{"formula": "AuAg3In8", "sg": "Pm-3m", "case": "(111) surface, 7.6 Å film", "xc": "optB88-vdW", "remark": "doubtful: it includes the strain energy of another functional's geometry", "surface energy per unit area [J/m2]": 0.6}
{"formula": "MgLaAu4Zn2", "sg": "R-3m", "case": "(10-10) surface, 5.1 Å film", "xc": "HSE06", "density of states within about 0.2 eV of the Fermi energy [states/eV per atom]": 0.480}
{"formula": "Ba2Au3Si", "sg": "Pmm2", "case": "neutral Ba vacancy (next to 8 Au and 4 Si), 24-atom cell, from the pure elements", "xc": "PET-OMAD-S (machine-learned potential)", "E_f [eV]": 3.2}
{"formula": "Al4In4Se7S", "sg": "Pm", "xc": "HSE06", "remark": "doubtful: it includes the strain energy of another functional's geometry", "enthalpy of formation [eV atom⁻¹]": -0.7}